Calculated properties

formula; symmetry; case; method; result; measured
UO2F2; R-3m; -; r²SCAN+D4; "calculated density 6.47 g/cm^3; formation energy with respect to competing phases -103 meV per atom"; density 6.37 g/cm³
tetragonal MnCoNi2; I4/mmm, no. 139; -; r2SCAN; "calculated density 8.44 g/cm^3; formation energy with respect to competing phases 81 meV per atom; cohesive energy 4.41 eV/atom; density of states at the Fermi level 0.66 per eV per atom"; -
tetragonal NdBi2O4Br; P4/mmm, no. 123; -; r2SCAN; "calculated density 8.06 g/cm^3; formation energy with respect to competing phases -75 meV per atom"; -
BaPdF4; I4/mcm; -; PBE; "calculated density 4.93 g/cm^3; formation energy with respect to competing phases -14 meV per atom; cohesive energy 4.28 eV/atom"; density 5.17 g/cm³ (KBrF4 type, pycnometry)
Hf3Ru2Si3; Cmcm; -; PBE; "calculated density 10.35 g/cm^3; formation energy with respect to competing phases 55 meV per atom; cohesive energy 6.65 eV/atom; density of states at the Fermi level 0.70 per eV per atom"; -
LiCrCl4; P2/c; -; PBE; "calculated density 2.53 g/cm^3; formation energy with respect to competing phases 64 meV per atom; cohesive energy 3.26 eV/atom"; -
tetragonal CaY3Au6; P4/mmm, no. 123; -; r2SCAN; "calculated density 11.31 g/cm^3; formation energy with respect to competing phases 68 meV per atom; cohesive energy 4.34 eV/atom; density of states at the Fermi level 0.51 per eV per atom"; -
monoclinic KV2S4; P2/m, no. 10; -; r²SCAN+rVV10; "calculated density 2.91 g/cm^3; cohesive energy 4.54 eV/atom; density of states at the Fermi level 0.455 per eV per atom"; -
tetragonal BaMnS4; I-42d, no. 122; -; r2SCAN; "calculated density 3.27 g/cm^3; formation energy with respect to competing phases 178 meV per atom; cohesive energy 3.91 eV/atom"; -
tetragonal Y2Mn2AsPO2; P4mm, no. 99; -; r2SCAN; "calculated density 5.30 g/cm^3; formation energy with respect to competing phases -31 meV per atom; cohesive energy 5.51 eV/atom"; -
orthorhombic CrB3O6; Fdd2, no. 43; -; PBE; "calculated density 3.48 g/cm^3; formation energy with respect to competing phases 124 meV per atom; cohesive energy 6.31 eV/atom"; -
chalcopyrite CuInSe2; I-42d, no. 122; -; PBE; "calculated density 5.49 g/cm^3; formation energy with respect to competing phases -43 meV per atom; cohesive energy 3.21 eV/atom; density of states at the Fermi level 0.01 per eV per atom"; density 5.77 g/cm³ (chalcopyrite), cohesive energy 3.239 eV per atom (heat of atomization)
Ca2MgOsO6; P21/c; -; r2SCAN; "calculated density 5.67 g/cm^3; formation energy with respect to competing phases -46 meV per atom; cohesive energy 5.57 eV/atom; density of states at the Fermi level 0.34 per eV per atom"; -
AgBi2S3Cl; P21/m; -; PBE; "calculated density 6.46 g/cm^3; formation energy with respect to competing phases 11 meV per atom; cohesive energy 3.03 eV/atom"; -
hexagonal Ni2SbTe2; P63/mmc, no. 194; -; PBE; "calculated density 7.57 g/cm^3; formation energy with respect to competing phases -28 meV per atom; cohesive energy 3.67 eV/atom; density of states at the Fermi level 0.52 per eV per atom"; -
monoclinic ordered CrTa0.5Nb0.5O4; P2, no. 3; -; r2SCAN; "calculated density 6.57 g/cm^3; cohesive energy 6.45 eV/atom"; -
Mn2(CN2)S; P-6m2; -; r2SCAN; "calculated density 3.76 g/cm^3; formation energy with respect to competing phases 46 meV per atom; cohesive energy 4.97 eV/atom"; -
CsCu3Te2; C2/m; -; r²SCAN+rVV10; "calculated density 6.39 g/cm^3; formation energy with respect to competing phases 30 meV per atom; cohesive energy 3.42 eV/atom"; -
Cs5Au2Bi; R-3m; -; PBE; "calculated density 4.59 g/cm^3; formation energy with respect to competing phases 36 meV per atom; cohesive energy 1.83 eV/atom; density of states at the Fermi level 0.54 per eV per atom"; -
tetragonal NaOH·2H2O; P4mm, no. 99; -; r²SCAN+rVV10; "calculated density 1.71 g/cm^3; formation energy with respect to competing phases 29 meV per atom; cohesive energy 3.57 eV/atom"; -
orthorhombic BiCdS2Cl; Pnma, no. 62; -; PBE; "calculated density 5.62 g/cm^3; formation energy with respect to competing phases 12 meV per atom; cohesive energy 2.82 eV/atom"; -
orthorhombic Li5TiN3; Imm2, no. 44; -; r2SCAN; "calculated density 2.44 g/cm^3; formation energy with respect to competing phases -94 meV per atom; cohesive energy 3.98 eV/atom"; Li5TiN3 (cubic, Ia-3): density 2.42 g/cm³ (X-ray)
monoclinic Na2OsTaO6; P21/c, no. 14; -; r2SCAN; "calculated density 7.55 g/cm^3; cohesive energy 5.70 eV/atom"; -
tetragonal Ag2MgGeS4; I-42m, no. 121; -; r2SCAN; "calculated density 4.09 g/cm^3; formation energy with respect to competing phases 23 meV per atom; cohesive energy 3.53 eV/atom"; -
BaSrHf2N4; P4mm; -; r²SCAN+rVV10; "calculated density 7.73 g/cm^3; formation energy with respect to competing phases 14 meV per atom; cohesive energy 6.24 eV/atom"; -
SrCaF4; P21/m; -; r2SCAN; "calculated density 4.17 g/cm^3; formation energy with respect to competing phases 42 meV per atom; cohesive energy 5.43 eV/atom"; -
monoclinic K8LaMn; C2/m, no. 12; -; r2SCAN; "calculated density 1.29 g/cm^3; formation energy with respect to competing phases 54 meV per atom; cohesive energy 1.35 eV/atom; density of states at the Fermi level 0.64 per eV per atom"; -
FeS; P42/mnm; -; r²SCAN+rVV10; "calculated density 3.93 g/cm^3; formation energy with respect to competing phases 44 meV per atom; cohesive energy 4.49 eV/atom; density of states at the Fermi level 0.71 per eV per atom"; FeS (phase not stated): density 4.77 g/cm³, cohesive energy 792 kJ/mol, or 4.1 eV per atom (heats of formation)
monoclinic Pb2(SO4)F2; C2/m, no. 12; -; r²SCAN+rVV10; "calculated density 6.30 g/cm^3; cohesive energy 4.34 eV/atom"; Pb2(SO4)F2 (grandreefite, C2/c): density 6.96 g/cm³ (single crystal, calculated from X-ray cell)
tetragonal PrSiB3; P4/mbm, no. 127; -; PBE; "calculated density 5.10 g/cm^3; formation energy with respect to competing phases 83 meV per atom; density of states at the Fermi level 0.20 per eV per atom"; -
hexagonal Lu3Pt5Al; P-62m, no. 189; no spin; PBE; "calculated density 15.06 g/cm^3; cohesive energy 6.03 eV/atom; density of states at the Fermi level 0.57 per eV per atom"; -
trigonal Ni12H; P-3m1, no. 164; -; r2SCAN; "calculated density 9.12 g/cm^3; formation energy with respect to competing phases 20 meV per atom; cohesive energy 4.46 eV/atom; density of states at the Fermi level 1.30 per eV per atom"; -